Computed values

C5GeSn6 in No. 156
functional: rev-vdW-DF2
theoretical band gap: 0.00 eV